r²SCAN+rVV10 run on free-standing Hf0.5Zr0.5O2 slab (parent phase: tetragonal P42/nmc, orientation: (100), cation layers: 8), indexing cell: 3.6 × 3.6 × 5.2 Å, cation order: alternating Hf/Zr planes, biaxial strain: +1.5%, adsorbates: none (remark: not checked against measurements; the film left that phase as it relaxed, and what it became depends on the search) finished: mean bond length of O bound to 3 cations (at the surface) = 2.16 Å, mean Bader charge of O bound to 3 cations (at the surface) = -1.31 e
r²SCAN+rVV10 run on free-standing ZrO2 slab (parent phase: tetragonal P42/nmc, orientation: (100), cation layers: 12), hkl relative to a 3.6 Å × 3.6 Å × 5.2 Å cell, unpassivated (remark: not checked against measurements) finished: mean bond length of O bound to 3 cations (at the surface) = 2.16 Å, mean Bader charge of O bound to 3 cations (at the surface) = -1.32 e
r²SCAN+rVV10 run on substrate-free HfO2 film 3 cation layers thick, cut parallel to the (111) plane of the monoclinic P21/c crystal, 4 H2O adsorbed on each surface per 49 Å² cell (remark: not checked against measurements) finished: mean bond length of O bound to 3 cations (at the surface) = 2.10 Å, mean Bader charge of O bound to 3 cations (at the surface) = -1.31 e, mean bond length of O bound to 4 cations (at the surface) = 2.18 Å, mean Bader charge of O bound to 4 cations (at the surface) = -1.35 e, mean bond length of OH bound to 1 cation (at the surface) = 2.11 Å, mean Bader charge of OH bound to 1 cation (at the surface) = -0.70 e
r²SCAN+rVV10 run on free-standing α-Al2O3 in the corundum structure (R-3c, (10-10) slab, thickness = 12 cation layers), HF adsorbed on both surfaces at 6 per 62 Å² each, indexed to lattice parameters 4.8, 4.8 and 13.0 Å (remark: not checked against measurements) finished: mean bond length of O bound to 3 cations (at the surface) = 1.84 Å, mean Bader charge of O bound to 3 cations (at the surface) = -1.62 e, mean bond length of OH bound to 2 cations (at the surface) = 1.84 Å, mean Bader charge of OH bound to 2 cations (at the surface) = -0.82 e, mean bond length of OH bound to 3 cations (at the surface) = 1.95 Å, mean Bader charge of OH bound to 3 cations (at the surface) = -0.85 e